crystal & system & method & remark & result \\
\hline
bare β-Si₃N₄ (0001) surface & Al atom (in C4H10AlO; bonded to O and C, and to 3 N of the surface) of the adsorbed product of the step AlMe2(OiPr) → AlMe(OiPr)* + Me*, coverage 0.67 per nm² & r2SCAN+rVV10 & the surface is metastable, as it has a lower form; the product may have lower forms & bond length Al-O 1.91 Å; bond length Al-C 1.94 Å; shortest bond length Al-N (to the surface) 1.98 Å; longest bond length Al-N (to the surface) 2.30 Å; height above the adsorbate-free surface's top heavy atom 0.6 Å \\
Si₀.₅Ge₀.₅(100)-2×1 with 1 ML of H (one on every dimer atom) & Al atom (in C4H10AlO; bonded to O and C, and to Si of the surface) of the adsorbed product of the step Si-H* + AlMe2(OiPr) → Si-AlMe(OiPr)* + CH4, coverage 0.82 per nm² & r2SCAN+rVV10 & one random arrangement of the alloy; the product may have lower forms & bond length Al-O 1.69 Å; bond length Al-C 1.94 Å; bond length Al-Si (to the surface) 2.45 Å; height above the adsorbate-free surface's top heavy atom 2.2 Å \\
hydroxylated α-Al₂O₃(0001) (15.3 bridging OH/nm²) & Al atom (in C4H10AlO; bonded to O and C, and to 2 O of the surface) of the adsorbed product of the step O-AlEt2* + H2O2 → O-AlEt(OEt)* + H2O (earlier: AlEt3 monomer binds at O-H and loses Et as C2H6), coverage 0.73 per nm² & r2SCAN+rVV10 & the product may have lower forms & bond length Al-O 1.76 Å; bond length Al-C 1.98 Å; shortest bond length Al-O (to the surface) 1.77 Å; longest bond length Al-O (to the surface) 1.86 Å; height above the adsorbate-free surface's top heavy atom 1.4 Å \\
bare (001) surface of monoclinic HfO₂ & Al atom (in C4H10AlO; bonded to O and C, and to 2 O of the surface) of reacted AlMe2(OiPr) (split into C4H10AlO (on Hf and O) and CH3 (on Hf)), coverage 0.95 per nm² & r2SCAN+rVV10 & the surface is metastable, as it has a lower form; other products may be lower & bond length Al-O 1.81 Å; bond length Al-C 1.95 Å; shortest bond length Al-O (to the surface) 1.79 Å; longest bond length Al-O (to the surface) 1.81 Å; height above the adsorbate-free surface's top heavy atom 1.1 Å \\